First-principles data

Hf2ZrNi2AuZn3 [Amm2, #38]; r2SCAN; electrons per atom (filled shells, Au 5d) 9.6; band centre from the Fermi level (filled shells, Au 5d) -5.56 eV; electrons per atom (filled shells, Zn 3d) 9.9; band centre from the Fermi level (filled shells, Zn 3d) -7.41 eV
K3VTe2Se2 [Fmm2, #42]; r2SCAN+rVV10; electrons per atom (filled shells, Te 5p) 4.8; band centre from the valence band top (filled shells, Te 5p) -1.38 eV; electrons per atom (filled shells, Se 4p) 4.7; band centre from the valence band top (filled shells, Se 4p) -1.93 eV
Sr2CaBiN [P4/mmm, #123]; r2SCAN+rVV10; electrons per atom (filled shells, Bi 6s) 1.8; band centre from the valence band top (filled shells, Bi 6s) -10.35 eV; electrons per atom (filled shells, Bi 6p) 4.9; band centre from the valence band top (filled shells, Bi 6p) -1.85 eV; electrons per atom (filled shells, N 2p) 4.9; band centre from the valence band top (filled shells, N 2p) -1.39 eV
Co2InSnO6 [R3, #146]; r2SCAN+U; electrons per atom (filled shells, Co 3d) 7.1; band centre from the valence band top (filled shells, Co 3d) -2.36 eV; electrons per atom (filled shells, In 5s) 0.5; band centre from the valence band top (filled shells, In 5s) -5.30 eV; electrons per atom (filled shells, In 5p) 0.7; band centre from the valence band top (filled shells, In 5p) -3.91 eV
Pd4PtAu4 [I4/mmm, #139]; r2SCAN; electrons per atom (filled shells, Pd 4d) 9.4; band centre from the Fermi level (filled shells, Pd 4d) -2.20 eV; electrons per atom (filled shells, Pt 5d) 9.1; band centre from the Fermi level (filled shells, Pt 5d) -2.53 eV; electrons per atom (filled shells, Au 5d) 9.7; band centre from the Fermi level (filled shells, Au 5d) -4.01 eV
Sr2La4Bi3N2 [I4/mmm, #139]; r2SCAN+rVV10; electrons per atom (filled shells, La 5d) 1.8; band centre from the Fermi level (filled shells, La 5d) -2.50 eV; electrons per atom (filled shells, La 4f) 0.2; band centre from the Fermi level (filled shells, La 4f) -1.96 eV; electrons per atom (filled shells, Bi 6s) 1.7; band centre from the Fermi level (filled shells, Bi 6s) -10.64 eV
NbPt5Cu [P4/mmm, #123]; r2SCAN; electrons per atom (filled shells, Nb 4d) 4.1; band centre from the Fermi level (filled shells, Nb 4d) -3.71 eV; electrons per atom (filled shells, Pt 5d) 8.9; band centre from the Fermi level (filled shells, Pt 5d) -3.46 eV; electrons per atom (filled shells, Cu 3d) 9.6; band centre from the Fermi level (filled shells, Cu 3d) -2.65 eV
GdRuIrSi2 [I-4m2, #119]; r2SCAN; electrons per atom (filled shells, Ir 5d) 8.1; band centre from the Fermi level (filled shells, Ir 5d) -3.56 eV; electrons per atom (filled shells, Si 3p) 2.8; band centre from the Fermi level (filled shells, Si 3p) -4.03 eV
Y3Co6Ga2 [Im-3m]; r2SCAN; electrons per atom (filled shells, Ga 4p) 2.6; band centre from the Fermi level (filled shells, Ga 4p) -3.06 eV
Sc6InAs2Se3 [C2/m, #12]; r2SCAN; electrons per atom (filled shells, As 4s) 1.6; band centre from the Fermi level (filled shells, As 4s) -11.52 eV; electrons per atom (filled shells, As 4p) 4.1; band centre from the Fermi level (filled shells, As 4p) -3.37 eV; electrons per atom (filled shells, Se 4p) 4.8; band centre from the Fermi level (filled shells, Se 4p) -4.78 eV
Sr2InRuO6 [C2/m, #12]; r2SCAN; electrons per atom (filled shells, In 5s) 0.5; band centre from the valence band top (filled shells, In 5s) -6.26 eV; electrons per atom (filled shells, In 5p) 0.7; band centre from the valence band top (filled shells, In 5p) -4.13 eV; electrons per atom (filled shells, Ru 4d) 5.5; band centre from the valence band top (filled shells, Ru 4d) -4.18 eV
In3AsTe3 [Cm, #8]; r2SCAN+rVV10; electrons per atom (filled shells, In 5s) 1.1; band centre from the valence band top (filled shells, In 5s) -6.42 eV; electrons per atom (filled shells, In 5p) 1.7; electrons per atom (filled shells, As 4s) 1.5; band centre from the valence band top (filled shells, As 4s) -11.23 eV; electrons per atom (filled shells, As 4p) 3.7
K4BiIn3O8 [R-3m, #166]; r2SCAN; electrons per atom (filled shells, K 3p) 5.9; band centre from the valence band top (filled shells, K 3p) -13.65 eV; electrons per atom (filled shells, Bi 6s) 1.7; band centre from the valence band top (filled shells, Bi 6s) -8.51 eV; electrons per atom (filled shells, Bi 6p) 1.4; band centre from the valence band top (filled shells, Bi 6p) -4.12 eV
Na5HfAs3 [P2_1/c, #14]; r2SCAN; electrons per atom (filled shells, Hf 5d) 2.8; electrons per atom (filled shells, As 4s) 1.7; band centre from the valence band top (filled shells, As 4s) -9.52 eV; electrons per atom (filled shells, As 4p) 4.4; band centre from the valence band top (filled shells, As 4p) -1.39 eV
Zn3OF4 [Cc]; r2SCAN; electrons per atom (filled shells, Zn 3d) 9.9; band centre from the valence band top (filled shells, Zn 3d) -4.34 eV; electrons per atom (filled shells, O 2p) 5.4; band centre from the valence band top (filled shells, O 2p) -1.57 eV; electrons per atom (filled shells, F 2p) 5.8; band centre from the valence band top (filled shells, F 2p) -4.44 eV
Ac2MnN4 [P2_1/m, #11]; r2SCAN; electrons per atom (filled shells, Mn 3d) 5.0; band centre from the Fermi level (filled shells, Mn 3d) -4.69 eV; electrons per atom (filled shells, Ac 6d) 1.2; band centre from the Fermi level (filled shells, Ac 6d) -3.58 eV; electrons per atom (filled shells, Ac 5f) 0.4; band centre from the Fermi level (filled shells, Ac 5f) -3.06 eV
Ba6AuIn2N [P2_1/c, #14]; r2SCAN; electrons per atom (filled shells, In 5p) 3.1; band centre from the Fermi level (filled shells, In 5p) -0.66 eV; electrons per atom (filled shells, N 2p) 4.8; band centre from the Fermi level (filled shells, N 2p) -1.94 eV
Ca4Th3UN8 [R-3m, #166]; r2SCAN; electrons per atom (filled shells, U 5f) 2.7; band centre from the Fermi level (filled shells, U 5f) -1.94 eV; electrons per atom (filled shells, N 2p) 4.2; band centre from the Fermi level (filled shells, N 2p) -3.28 eV
CaCuScTe3 [P2_1/m, #11]; r2SCAN+rVV10; electrons per atom (filled shells, Cu 3d) 9.8; band centre from the valence band top (filled shells, Cu 3d) -2.59 eV; electrons per atom (filled shells, Sc 3d) 1.7; band centre from the valence band top (filled shells, Sc 3d) -2.74 eV; electrons per atom (filled shells, Te 5s) 1.8; band centre from the valence band top (filled shells, Te 5s) -11.37 eV
ordered ZrGe0.75Si0.25 [Pm, #6]; r2SCAN; electrons per atom (filled shells, Si 3p) 2.8; band centre from the Fermi level (filled shells, Si 3p) -3.62 eV
C4H8CuN4O8 [C2/c, #15]; r2SCAN+rVV10; electrons per atom (filled shells, Cu 3d) 9.2; band centre from the valence band top (filled shells, Cu 3d) -2.18 eV; electrons per atom (filled shells, C 2p) 2.4; band centre from the valence band top (filled shells, C 2p) -5.49 eV; electrons per atom (filled shells, O 2p) 4.6; band centre from the valence band top (filled shells, O 2p) -3.99 eV
HoNiAl2 [Cmcm, #63]; r2SCAN; electrons per atom (filled shells, Ho 5d) 2.2; band centre from the Fermi level (filled shells, Ho 5d) -2.26 eV; electrons per atom (filled shells, Ni 3d) 8.9; band centre from the Fermi level (filled shells, Ni 3d) -2.19 eV; electrons per atom (filled shells, Al 3p) 2.3; band centre from the Fermi level (filled shells, Al 3p) -2.88 eV
YbBi2O4I [P4/mmm]; r2SCAN; electrons per atom (filled shells, Yb 5d) 1.1; band centre from the valence band top (filled shells, Yb 5d) -3.63 eV; electrons per atom (filled shells, Yb 4f) 13.1; band centre from the valence band top (filled shells, Yb 4f) -1.71 eV; electrons per atom (filled shells, Bi 6s) 1.7; band centre from the valence band top (filled shells, Bi 6s) -8.65 eV
BrF4·2HF [Pc]; r2SCAN+rVV10; electrons per atom (filled shells, H 1s) 0.3; band centre from the valence band top (filled shells, H 1s) -6.45 eV; electrons per atom (filled shells, Br 4p) 2.7; band centre from the valence band top (filled shells, Br 4p) -5.44 eV; electrons per atom (filled shells, F 2p) 5.4; band centre from the valence band top (filled shells, F 2p) -2.98 eV
V12RuGe3 [Pmmm, #47]; r2SCAN; electrons per atom (filled shells, Ge 4p) 3.3; band centre from the Fermi level (filled shells, Ge 4p) -3.76 eV
Sr5As2OS [P4/mmm, #123]; r2SCAN+rVV10; electrons per atom (filled shells, As 4s) 1.8; band centre from the valence band top (filled shells, As 4s) -9.14 eV; electrons per atom (filled shells, As 4p) 5.0; band centre from the valence band top (filled shells, As 4p) -1.09 eV; electrons per atom (filled shells, O 2p) 5.4; band centre from the valence band top (filled shells, O 2p) -3.40 eV
C9H11N3O2S [P-1, #2]; r2SCAN+rVV10; electrons per atom (filled shells, N 2p) 3.6; band centre from the valence band top (filled shells, N 2p) -5.96 eV; electrons per atom (filled shells, S 3p) 4.5; band centre from the valence band top (filled shells, S 3p) -1.76 eV
C20H20S4Sn [I-4, #82]; r2SCAN+rVV10; electrons per atom (filled shells, H 1s) 0.7; band centre from the valence band top (filled shells, H 1s) -5.46 eV; electrons per atom (filled shells, S 3p) 3.9; band centre from the valence band top (filled shells, S 3p) -3.27 eV
Rh3AuZn4 [Pmmm]; r2SCAN; electrons per atom (filled shells, Rh 4d) 8.8; band centre from the Fermi level (filled shells, Rh 4d) -2.02 eV; electrons per atom (filled shells, Au 5d) 9.8; band centre from the Fermi level (filled shells, Au 5d) -5.25 eV; electrons per atom (filled shells, Zn 3d) 10; band centre from the Fermi level (filled shells, Zn 3d) -7.01 eV
Mg3Rh2PdSn3 [P-62m]; r2SCAN; electrons per atom (filled shells, Sn 5p) 3.1; band centre from the Fermi level (filled shells, Sn 5p) -3.47 eV
LiAlSe2 [Pna21]; r2SCAN; electrons per atom (filled shells, Al 3p) 1.6; electrons per atom (filled shells, Se 4p) 4.9; band centre from the valence band top (filled shells, Se 4p) -1.59 eV
ThCr2Si2-type RbCo2Se2 [I4/mmm, #139]; r2SCAN; electrons per atom (filled shells, Rb 4p) 6.0; band centre from the valence band top (filled shells, Rb 4p) -12.39 eV; electrons per atom (filled shells, Co 3d) 7.7; band centre from the valence band top (filled shells, Co 3d) -2.64 eV; electrons per atom (filled shells, Se 4p) 4.9; band centre from the valence band top (filled shells, Se 4p) -4.13 eV